Within HSE06 on r2SCAN+rVV10 geometries, anatase-phase TiO<sub>2</sub> with 1 Ti replaced by Lu and 1 O replaced by F in a cell of 8 formula units (lowest arrangement found, stress-free, space group Cmm2) (remark: not checked against measurements; 4f levels left out) is found to have a theoretical E<sub>g</sub> of 3.68 eV.

Within B3LYP-D4/C-PCM with 12 explicit outer waters, Ce(SO<sub>4</sub>)<sub>2</sub>(OH)(H<sub>2</sub>O)<sub>5</sub>²⁻ (aq) (dodecahedral, doublet, ligand bound by 2 sulfuryl O; ligand, in any protonation state: sulfate) is found to have a mean bond length from Ce to the ligand's sulfuryl O of 2.430 Å, an average Ce–O distance to the hydroxo ligands of 2.411 Å, an average Ce–O distance to the coordinated water molecules of 2.652 Å, a count of donated hydrogen bonds to outer-sphere water of 5 and a number of hydrogen bonds accepted from outer-sphere water molecules of 14.

Within optB88-vdW//rev-vdW-DF2, CHNH<sub>2</sub>(a) → CNH<sub>2</sub>(a) + H(a) on the (110) face of CsCl-prototype RuSi terminated by both Ru and Si (remark: the same calculation in rev-vdW-DF2 missed its lab check) is found to have an E<sub>a</sub> from the adsorbed reactant of 0.58 eV.

Os on W's site at the top of the slip by 1/2[1-11] on (110) in W in Im-3m was studied in PBEsol on r2SCAN geometries (remark: not checked against measurements), where its segregation energy at the site closest to the fault plane (negative = bound) equals -0.656 eV.